Within r2SCAN+rVV10 + spin-orbit coupling, Fe on Mo's site in free-standing monolayer 2H-MoTe2 (remark: such values missed their lab check) is found to have a transition level above valence band (+2/+1) of -0.58 eV, a transition level below conduction band (+2/+1) of 1.61 eV, a transition level relative to the vacuum level (+2/+1) of -5.52 eV, a transition level above valence band (+1/0) of 0.04 eV, a transition level below conduction band (+1/0) of 1.00 eV and a transition level relative to the vacuum level (+1/0) of -4.90 eV. Pb_Hf in m-hafnium oxide (total magnetic moment 0 μB for q = 0 and 1 μB for q = -1) was studied in r2SCAN (remark: one charge is never the lowest (negative U); this method missed its lab check), where its transition level above valence band (0/-1) equals 2.56 eV and its transition level below conduction band (0/-1) equals 2.03 eV. Mo_i in PZT 50/50 (R3m, rhombohedral) was studied in r2SCAN with HSE06 band edges (remark: a lower state may be missing; less sure for a partly filled d or f shell; a charge may not be stable; the host's gap is unsure), where its transition level above valence band (+5/+4) equals 1.75 eV, its transition level below conduction band (+5/+4) equals 2.13 eV, its transition level above valence band (+4/+3) equals 1.95 eV and its transition level below conduction band (+4/+3) equals 1.93 eV. Gd on La's site in hexagonal La2O3 (P-3m1) was studied in HSE06 (remark: r2SCAN misplaces the host's 4f levels; the host's gap may be too narrow; the carriers may be the host's own), where its transition level above valence band (0/-1) equals 4.97 eV and its transition level below conduction band (0/-1) equals 0.30 eV. Within HSE06, Ag_Ge in diamond-cubic germanium (Fd-3m, cubic) (total magnetic moment 1 μB for q = -2 and 0 μB for q = -3) is found to have a transition level above valence band (-2/-3) of 0.77 eV and a transition level below conduction band (-2/-3) of 0.02 eV. Ni adsorbed on free-standing single-layer GaS was studied in HSE06 (remark: the defect holds the carrier little better than the perfect sheet does; such values missed their lab check), where its transition level above valence band (+2/+1) equals -0.75 eV, its transition level below conduction band (+2/+1) equals 3.99 eV and its transition level relative to the vacuum level (+2/+1) equals -7.52 eV. Bi-for-S substitution in a freestanding 2H-phase WS2 monolayer was studied in HSE06 (remark: such values missed their lab check), where its transition level above valence band (0/-1) equals 1.06 eV, its transition level below conduction band (0/-1) equals 1.30 eV and its transition level relative to the vacuum level (0/-1) equals -5.05 eV. Within HSE06, C_i–O_i in diamond cubic silicon (Fd-3m, cubic) (lowest-energy configuration for each charge state) is found to have a transition level above valence band (+1/0) of 0.37 eV, a pressure coefficient of the transition level's height above the valence band (+1/0) of -8 meV/GPa and a pressure coefficient of the transition level's depth below the conduction band (+1/0) of -10 meV/GPa. Co interstitial in a-HfO2 (mean over the most stable site of each cell) was studied in HSE06 on r2SCAN geometries (remark: not checked against measurements; a learned potential made the glass), where its transition level above valence band (+3/+2) equals 1.23 eV, its transition level above valence band (+2/+1) equals 3.55 eV and its transition level above valence band (+1/0) equals 4.31 eV. C on Zr's site in HfZrO4 (P21) (an ordered alloy) was studied in r2SCAN with HSE06 band edges (remark: the host's gap may be too narrow; the carriers probably lie mostly on the host's atoms), where its transition level above valence band (0/-2) equals 4.02 eV and its transition level below conduction band (0/-2) equals 1.69 eV. Within HSE06, an adatom of Se on free-standing monolayer 1T-HfSe2 (remark: such values missed their lab check) is found to have a transition level above valence band (+2/0) of -0.26 eV, a transition level below conduction band (+2/0) of 1.62 eV, a transition level relative to the vacuum level (+2/0) of -6.40 eV, a transition level above valence band (0/-2) of 1.43 eV, a transition level below conduction band (0/-2) of -0.07 eV and a transition level relative to the vacuum level (0/-2) of -4.71 eV. an extra Li atom in porous organosilicate dielectric (SiCOH) with 2 CH3 : 3 Si (mean over the most stable site of each cell) was studied in r2SCAN+rVV10 on r2SCAN geometries (remark: not checked against measurements; the glass is a bond-switching model), where its transition level above valence band (+1/0) equals 5.42 eV. Within HSE06, Va_Si–F_i in zinc-blende SiGe (chemically ordered alloy, total spin moment of 2 μ_B in the -1 charge state and 1 μ_B in the -2 charge state) (remark: the same atoms are lower as another defect; the spin is unsure) is found to have a transition level above valence band (-1/-2) of 1.02 eV and a transition level below conduction band (-1/-2) of 0.07 eV. Within HSE06, Pt_i in hexagonal boron nitride (remark: a lower state may be missing; spin-orbit coupling matters here, and is left out; less sure for a partly filled d or f shell; a charge may not be stable; the host's gap may be too narrow; this method missed its lab check) is found to have a transition level above valence band (+2/+1) of 0.23 eV and a transition level below conduction band (+2/+1) of 5.29 eV. Within DD-RSH-CAM + a hydrogenic model with r2SCAN's band mass, interstitial Pt in bixbyite In2O3 (Ia-3) (remark: a lower state may be missing; spin-orbit coupling matters here, and is left out; less sure for a partly filled d or f shell; the host's gap may be too wide; this method missed its lab check) is found to have a transition level above valence band (+2/+1) of 3.58 eV, a transition level below conduction band (+2/+1) of 0.10 eV, a transition level above valence band (+1/0) of 3.65 eV and a transition level below conduction band (+1/0) of 0.03 eV. Bi on Al's site in alpha-Al2O3 (R-3c) was studied in DD-RSH-CAM (remark: spin-orbit coupling matters here, and is left out; a charge may not be stable; the host's gap may be too wide), where its transition level above valence band (-1/-2) equals 8.50 eV, its transition level below conduction band (-1/-2) equals 1.48 eV, its transition level above valence band (-2/-4) equals 9.81 eV and its transition level below conduction band (-2/-4) equals 0.17 eV. Within DD-r2SCAN, Ti_Si–Va_C in 4H-silicon carbide (P63mc, hexagonal) (on a hexagonal C lattice site and a quasi-cubic Si lattice site, total spin moment 1 μB in the -1 charge state and 0 μB in the -2 charge state) is found to have a transition level above valence band (-1/-2) of 2.60 eV and a transition level below conduction band (-1/-2) of 0.90 eV. Sb on B's site in Al7BN8 (Cm) (an ordered alloy) was studied in G0W0 from r2SCAN + r2SCAN relaxation energies (remark: a charge may not be stable; the host's gap may be too narrow; not converged with the cell's size; not checked against measurements), where its transition level above valence band (+2/+1) equals 3.02 eV and its transition level above valence band (+1/0) equals 2.84 eV. O replacing one S atom in isolated 1L puckered SnS was studied in r2SCAN+rVV10 (remark: the carrier is lower when delocalised; one charge is never the lowest in HSE06 (negative U); an unsure charge correction; such values missed their lab check), where its transition level above valence band (+2/+1) equals -0.05 eV, its transition level below conduction band (+2/+1) equals 1.92 eV and its transition level relative to the vacuum level (+2/+1) equals -5.00 eV. an intralayer Si interstitial in free-standing monolayer MoSi2N4 was studied in dielectric-dependent range-separated hybrid r2SCAN (remark: such values missed their lab check), where its transition level above valence band (+2/+1) equals -0.11 eV, its transition level below conduction band (+2/+1) equals 2.96 eV and its transition level relative to the vacuum level (+2/+1) equals -6.14 eV. Pt-for-W substitution in a freestanding 2H-phase WSe2 monolayer was studied in HSE06 (remark: such values missed their lab check), where its transition level above valence band (-1/-2) equals 2.24 eV, its transition level below conduction band (-1/-2) equals -0.17 eV and its transition level relative to the vacuum level (-1/-2) equals -3.23 eV. Cu_i in wurtzite gallium nitride was studied in DD-RSH-CAM + a hydrogenic model with r2SCAN's band mass (remark: a lower state may be missing; less sure for a partly filled d or f shell; this method missed its lab check), where its transition level above valence band (+1/0) equals 3.61 eV and its transition level below conduction band (+1/0) equals 0.03 eV. complex of Pt_Mo and a nearby H adatom in unsupported monolayer 2H-MoS2 was studied in rev-vdW-DF2 (remark: such values missed their lab check), where its transition level above valence band (0/-1) equals 1.30 eV, its transition level below conduction band (0/-1) equals 0.43 eV and its transition level relative to the vacuum level (0/-1) equals -4.86 eV. P_i in cubic boron arsenide was studied in DD-RSH-CAM (remark: a lower state may be missing; a charge may not be stable; this method missed its lab check), where its transition level above valence band (+1/0) equals 0.67 eV and its transition level below conduction band (+1/0) equals 1.13 eV. a single N-for-O substitution in an amorphous oxide with cation composition In:Ga:Zn = 2:2:1 (mean for 3 sites with 2 indium and 1 gallium next to the oxygen being replaced) was studied in HSE06 (remark: a learned potential made the glass; not checked against measurements, and a related check on crystals missed), where its transition level above valence band (+1/-1) equals 1.81 eV. Cd on Ge's site in GeSi3 (P-4m2) (an ordered alloy) was studied in HSE06 (remark: may be too deep; this method missed its lab check), where its transition level above valence band (0/-1) equals 0.39 eV and its transition level below conduction band (0/-1) equals 0.54 eV. Within r2SCAN+rVV10 + spin-orbit coupling, N_Se point defect in suspended monolayer 1T-SnSe2 (remark: such values missed their lab check) is found to have a transition level above valence band (+2/+1) of -0.68 eV, a transition level below conduction band (+2/+1) of 1.75 eV, a transition level relative to the vacuum level (+2/+1) of -6.97 eV, a transition level above valence band (+1/0) of 0.34 eV, a transition level below conduction band (+1/0) of 0.74 eV and a transition level relative to the vacuum level (+1/0) of -5.95 eV. W_Zr in monoclinic zirconia (P21/c, monoclinic) (lowest-energy configuration for each charge state) was studied in r2SCAN (remark: not checked against measurements), where its transition level above valence band (+1/0) equals 2.88 eV, its pressure coefficient of the transition level's height above the valence band (+1/0) equals 13 meV/GPa and its pressure coefficient of the transition level's depth below the conduction band (+1/0) equals -12 meV/GPa. Within r2SCAN with HSE06 band edges + a hydrogenic model with r2SCAN's band mass, Cl on O's site in MgO (Fm-3m) (remark: the host's gap may be too narrow; this method missed its lab check) is found to have a transition level above valence band (+1/0) of 6.49 eV and a transition level below conduction band (+1/0) of 0.05 eV. Within HSE06 + a hydrogenic model with r2SCAN's band mass, Si_i in In3AlAs4 (P-43m, cubic) (ordered alloy) (remark: a lower state may be missing; spin-orbit coupling matters here, and is left out; this method missed its lab check) is found to have a transition level above valence band (+2/+1) of 1.01 eV, a transition level below conduction band (+2/+1) of 0.02 eV, a transition level above valence band (+1/0) of 1.04 eV and a transition level below conduction band (+1/0) of 0.00 eV. Within DD-RSH-CAM, Zn_i in boron carbide (Cm, monoclinic) (remark: a lower state may be missing; this method missed its lab check) is found to have a transition level above valence band (+2/0) of 2.34 eV, a transition level below conduction band (+2/0) of 1.67 eV, a transition level above valence band (0/-2) of 3.23 eV and a transition level below conduction band (0/-2) of 0.78 eV. Within dielectric-dependent range-separated hybrid r2SCAN, C_Sn point defect in suspended monolayer 1T-SnS2 (remark: a charge is only barely stable; such values missed their lab check) is found to have a transition level above valence band (-1/-2) of 3.58 eV, a transition level below conduction band (-1/-2) of 0.00 eV and a transition level relative to the vacuum level (-1/-2) of -4.44 eV.